optB86b-vdW on r2SCAN geometries predicts that a Mn-for-Ta substitution in Ta₄N₅ (space group I4/m) (rich limits from the elemental reference phases or the onset of spontaneous vacancy formation, neglecting secondary compound phases) (remark: not checked against measurements) has a solution energy (Ta-rich, Mn from bulk Mn) of 2.31 eV and a solution energy (N-rich, Mn from bulk Mn) of -0.25 eV. LC-ωPBE-D3(BJ)/SMD//B3LYP-D4 gives the aqueous cleavage of the Si-Ge bond of SiH-Ge at a corner of a ten-atom cage cut from silicon and capped with H, as on a (111) face, with Si elsewhere (a cluster model of SiGe) by water (3 further explicit waters, in pure water, an alternative to the lowest path found, direct path with no adduct) (remark: this method missed its lab check; rough, as a constrained structure stands in for a saddle; ωB97M-V's barriers for Ge and SiGe are far above those from measured etch rates) a Gibbs energy barrier at 25 °C (largest rise from the reactants or any minimum reached first) of 151.9 kJ/mol. LAK on r2SCAN geometries gives a Ga atom (bonded to 4 O at 1.82 to 1.89 Å) in a-In–Ga–Zn–O with cation ratio In:Ga:Zn = 2:1:3 (no defects, quench #6) (remark: such values missed their lab check; a learned potential made the glass) a quadrupole coupling C_Q of ⁷¹Ga of 14.7 MHz. r2SCAN+rVV10 predicts that the non-polar Pbcn phase of HfO₂ with 6.25% of the cations replaced by Al and 6.25% by Nb (coherent with the (001) plane of the polar phase at 0% biaxial strain, in its own most stable orientation, one SQS supercell (Hf₂₈Al₂Nb₂O₆₄)) has a mean Bader charge of Al of 2.60 e, a mean Bader charge of Hf of 2.74 e, a mean Bader charge of Nb of 2.90 e and a mean Bader charge of O of -1.37 e. PBEsol on HSE06 geometries gives Si on Hf's site next to Si on Hf's site in HfZrO4 (space group Pc) (polar orthorhombic phase, Hf and Zr in alternate (001) planes, charge -1, spin 1/2, about C1 symmetry, nucleus: Si with 5 O at 1.71 to 1.83 Å, part of the defect, 6.45 Å from the atom with the most spin) (remark: this charge is never the stable one) a net spin on the atom (in its Voronoi cell) of 0.000 electrons. r2SCAN meta-GGA predicts that a Ga atom (bonded to 4 O; to 5 O without the defect; 2.46 Å from the defect) at interstitial H (charge -1; as a hydroxyl; nearest metals Ga at 2.4 Å, Ga at 2.5 Å, In at 2.6 Å, In at 2.9 Å and Ga at 3.3 Å) in amorphous In-Ga-Zn oxide (In:Ga:Zn = 3:2:1) (remark: not checked against measurements; a learned potential made the glass; metals trap two of the electrons, and in HSE06 such forms are almost never as stable as charge +1; without the cell's charged background, about 0.2 eV higher per unit of positive charge; with the core hole its sign may differ) has an initial-state Ga 1s binding-energy shift (relative to its element's mean in the defect-free film) of -0.09 eV and an initial-state Ga 1s binding-energy shift (relative to the same atom without the defect) of 0.15 eV. GGA-PBEsol gives polar orthorhombic HfO₂ (space group 29) with cation-site Y at 6.25% and compensating O vacancies on 1.56% of the O sublattice (coherent with the (001) plane of the polar phase at -1% biaxial strain, in its own most stable orientation, one SQS supercell (Hf₃₀Y₂O₆₃)) (remark: not checked against measurements) an energy relative to the polar Pca21 film of 0.0 meV per formula unit. r2SCAN on HSE06 geometries gives Mg on B's site next to a vacancy of N in BN (space group F-43m) (charge -1, spin 1/2, about Cs symmetry, nucleus: B with 3 N at 1.52 to 1.61 Å, 2.75 Å from the atom with the most spin, mean of 2 alike) (remark: in a test radical the isotropic part was over 25% off the all-electron value) an isotropic ¹¹B hyperfine coupling a of 56.5 MHz and an axial ¹¹B hyperfine coupling b (A∥ = a + 2b) of 6.25 MHz.